elementary step CHOH* + * → COH* + H* on tetragonal MoSi2(112) with Si termination by optB88-vdW//rev-vdW-DF2 (remark: not checked against measurements; the surface itself rearranges) → reaction energy (each species adsorbed separately) -0.04 eV
β-Si3N4(0001) covered with NH2 (6.0 nm⁻²) and NH (6.0 nm⁻²), band of the scissor of NH2 bonded to Hf and Si (3 modes per cell) at the reacting site before the step N-HfCl3* + NH3 → N-HfCl2(NH2)* + HCl (earlier: HfCl4 binds at N-H and loses Cl as HCl), supercell cross-section 1.5 nm² by r²SCAN+rVV10 (remark: not checked against measurements) → infrared intensity (per cell, field normal to the surface) 30 km/mol
one niobium atom on an unsupported, defect-free monolayer of 1H-TaS2, adsorption configuration, supercell of 48 atoms excluding the adatom by rev-vdW-DF2 → work function (on the atom's side) 5.25 eV
underdense amorphous InGaZnO4 of density 4.75 g/cm³, In atom (with a share of the trapped electrons; neighbours O at 2.20 and 2.35 Å; nearest metal Zn at 3.32 Å; 3.19 Å from the defect) at interstitial H (charge -1; as a hydroxyl; nearest metals Ga at 2.5 Å, Zn at 2.5 Å, Ga at 2.9 Å, Zn at 2.9 Å and Zn at 3.2 Å) by LAK ΔSCF on r²SCAN geometries (remark: not checked against measurements; a learned potential made the glass; metals trap two of the electrons, and in HSE06 such forms are almost never as stable as charge +1; includes a lasting rearrangement of the glass; without the cell's charged background, about 0.2 eV higher per unit of positive charge) → core-level In 3d binding-energy shift (relative to its element's mean in the defect-free film) -0.21 eV
the gas-phase dissociative ionization e⁻ + Rh(hfac)(CO)2 → Rh(CO)2⁺ + hfac + 2 e⁻, hfac: hexafluoroacetylacetonato by PBE0-D3(BJ)//ωB97X-D3(BJ) (remark: not checked against measurements; a ground state's spin is unsure) → thermochemical threshold energy at 0 K 12.19 eV
cubic NiAl in Pm-3m, (430) face, unreconstructed vicinal with (110) terraces, minimum-energy edge termination in PBEsol with chemical potentials halfway between their limits, least coordinated site 8-coordinate Al, 0.5 extra Al per repeat compared with bulk and terraces by PBEsol (remark: not checked against measurements) → surface energy (chemical potentials midway between the pure elements' limits) 1.91 J/m2
Si dangling bond (backed by two Si and one Ge) with added H near the interface of HfO2/SiO2 on Si0.5Ge0.5(001) strained to Si, depth 0.6 Å in Si0.5Ge0.5 from interface 1, upper Si0.5Ge0.5(001)/SiO2 interface by HSE06 (remark: one site in one model; a lower structure may be missing; this method missed its lab check) → passivation reaction energy (negative if exothermic) exchanging atoms with H2 molecules (Fermi level at mid-gap of Si0.5Ge0.5) -1.12 eV
electron-induced loss of a singly charged chlorine cation from gas-phase SnCl2(OH2) leaving neutral SnCl(OH2) and 2 free electrons by PBE0-D3(BJ)//ωB97X-D3(BJ) (remark: not checked against measurements) → thermochemical threshold energy at 0 K 17.12 eV
pair of neutral C and Se atoms in vacuum, pair potential normalized to the Coulomb repulsion of the bare nuclei, lowest electronic state obtained by scalar-relativistic r²SCAN (remark: not checked against measurements) → screening function (0.4 Å apart) 0.115, screening function (0.45 Å apart) 0.0923, screening function (0.5 Å apart) 0.0750, screening function (0.6 Å apart) 0.0511, screening function (0.7 Å apart) 0.0362, screening function (0.8 Å apart) 0.0257
IrAl in Pm-3m, free-standing 0.43 nm thick (111) film, 5 atomic layers, both faces Al-terminated, 300 K, current along [1-21] by PBEsol on rescaled r²SCAN geometries (remark: not checked against measurements) → ballistic conductance per width (Fermi level shifted by -0.2 eV) 5.04 G₀/nm, ballistic conductance per width (Fermi level shifted by -0.1 eV) 4.87 G₀/nm, ballistic conductance per width (Fermi level shifted by +0.1 eV) 3.12 G₀/nm, ballistic conductance per width (Fermi level shifted by +0.2 eV) 3.04 G₀/nm
first transition state in the aqueous cleavage of the Hf-N bond of Hf(OH)3-NH2 (a cluster model of the oxidised surface of a nitride of Hf) by HCl, 3 further explicit waters, etchant at 1 mol/L, its parts already together, a path on which the metal first binds the new group; at this point: Hf-Cl forms by ωB97M-V/SMD//B3LYP-D4 → Hf-N Wiberg bond order (bond to the leaving group) 0.40, intrinsic atomic orbital charge on the central Hf 1.72 e, intrinsic atomic orbital charge on the leaving N -0.78 e, Hf-Cl Wiberg bond order (forming bond) 0.13
single Mg impurity in porous organosilicate glass (SiCOH) with methyl groups numbering two-thirds of the Si atoms, charge state q = +2, lowest-energy site per supercell, averaged over supercells by r2SCAN (remark: this method missed its lab check; the glass is a bond-switching model) → distance from Mg to its nearest atom 2.04 Å